DFT results

Ca2AuCu4As3 (P-4m2), +2.4% biaxial strain in the (001) plane by DFT-PBEsol => density of electronic states g(E) within roughly 0.2 eV on either side of the Fermi level 0.341 states/eV per atom, average in-plane stress (σxx + σyy)/2 (tensile > 0) 2.275 GPa
Cd5CaAs4 (P-3m1) by BLYP => density of electronic states g(E) within roughly 0.2 eV on either side of the Fermi level 0.188 states/eV per atom
RuVTi2N4 (P-6m2), on the lattice of Ti2ZrRuN4 by hybrid DFT (HSE06) => density of electronic states g(E) within roughly 0.2 eV on either side of the Fermi level 0.406 states/eV per atom
PdCo2CrN (P4/mmm) by LAK => density of electronic states g(E) within roughly 0.2 eV on either side of the Fermi level 0.568 states/eV per atom, spin polarization near EF 12.19 %, largest atomic spin magnetic moment 3.172 μB
La4As2SSe2 (C2/m), +2% uniaxial strain along [010] by DFT (r2SCAN) => density of electronic states g(E) within roughly 0.2 eV on either side of the Fermi level 0.291 states/eV per atom, strain energy per atom 2.098 meV/atom, σ (uniaxial, tension positive) 1.234 GPa
Sn2WSe6 (P-6m2), on the lattice of WMo2Se6 by DFT (LDA) => density of electronic states g(E) within roughly 0.2 eV on either side of the Fermi level 0.247 states/eV per atom
PtNb (Pmma) by rSCAN => density of electronic states g(E) within roughly 0.2 eV on either side of the Fermi level 0.808 states/eV per atom, average vF 4.391 10⁵ m/s
MnAu2Ag6 (P-1), +2% uniaxial strain along [100], other dimensions held by hybrid DFT (HSE06) => density of electronic states g(E) within roughly 0.2 eV on either side of the Fermi level 0.255 states/eV per atom, spin polarization near EF -7.05 %, largest atomic spin magnetic moment 4.579 μB
Fe3Cu4 (R3), +3% biaxial strain in the (10-10) plane by hybrid DFT (HSE06) => density of electronic states g(E) within roughly 0.2 eV on either side of the Fermi level 0.294 states/eV per atom, spin polarization near EF -27.84 %, largest atomic spin magnetic moment 3.200 μB
Ga4CoMn3 (P4/mmm), +2% biaxial strain in the (110) plane by DFT (r2SCAN) => density of electronic states g(E) within roughly 0.2 eV on either side of the Fermi level 0.458 states/eV per atom, spin polarization near EF -11.27 %, largest atomic spin magnetic moment 3.037 μB
YS2 (P42/mnm) by BLYP => density of electronic states g(E) within roughly 0.2 eV on either side of the Fermi level 1.332 states/eV per atom
TiMo5 (P-3m1) by DFT-PBEsol => density of electronic states g(E) within roughly 0.2 eV on either side of the Fermi level 0.524 states/eV per atom
GaPdRhNi (F-43m), +2% biaxial strain in the (001) plane, other dimensions held by TM => density of electronic states g(E) within roughly 0.2 eV on either side of the Fermi level 1.000 states/eV per atom, average vF 1.828 10⁵ m/s, spin polarization near EF -76.37 %, largest atomic spin magnetic moment 0.745 μB
Al2Au2Cd2Sr (R-3m) by HISS => density of electronic states g(E) within roughly 0.2 eV on either side of the Fermi level 0.309 states/eV per atom
ZrIrAl (P-62m), on the lattice of ZrIrSn by DFT-PBEsol => density of electronic states g(E) within roughly 0.2 eV on either side of the Fermi level 0.645 states/eV per atom
Ga2MgTe4 (I422) by DFT (LDA) => density of electronic states g(E) within roughly 0.2 eV on either side of the Fermi level 0.113 states/eV per atom
ordered TaMn2Ge0.5Si0.5 (P4/mmm), on the lattice of V2Mn4GeSi by DFT (r2SCAN) => density of electronic states g(E) within roughly 0.2 eV on either side of the Fermi level 0.846 states/eV per atom, Hill-averaged shear modulus GH 159.6 GPa, Hill-averaged Young's modulus 420.5 GPa, C11 588.8 GPa, C12 267.1 GPa, C13 270.1 GPa
Mg4Au4Pt (I4/mmm), on the lattice of PtAu4Ag4 by DFT (r2SCAN) => density of electronic states g(E) within roughly 0.2 eV on either side of the Fermi level 0.360 states/eV per atom
Al5W (R32), -2% biaxial strain in the (10-10) plane by OFR2 => density of electronic states g(E) within roughly 0.2 eV on either side of the Fermi level 0.249 states/eV per atom, strain energy per atom 12.05 meV/atom, average in-plane stress (σxx + σyy)/2 (tensile > 0) -6.270 GPa
NiFe7 (Pmmm), -0.75% biaxial strain in the (001) plane by hybrid DFT (HSE06) => density of electronic states g(E) within roughly 0.2 eV on either side of the Fermi level 0.369 states/eV per atom, spin polarization near EF -37.19 %, largest atomic spin magnetic moment 3.208 μB, strain energy per atom 0.750 meV/atom, average in-plane stress (σxx + σyy)/2 (tensile > 0) -1.728 GPa
Mo5Ru4Nb (P4/mmm) by GAM => density of electronic states g(E) within roughly 0.2 eV on either side of the Fermi level 1.423 states/eV per atom
AgSn2Te3 (Immm) by hybrid DFT (HSE06) => density of electronic states g(E) within roughly 0.2 eV on either side of the Fermi level 0.318 states/eV per atom
MoAlO2 (R-3m), at 12 GPa by DFT (r2SCAN) => density of electronic states g(E) within roughly 0.2 eV on either side of the Fermi level 0.236 states/eV per atom, average vF 6.991 10⁵ m/s
Co3PtNi2 (P2/m), +2.25% uniaxial strain along [010] by hybrid DFT (HSE06) => density of electronic states g(E) within roughly 0.2 eV on either side of the Fermi level 0.285 states/eV per atom, spin polarization near EF -31.82 %, largest atomic spin magnetic moment 2.249 μB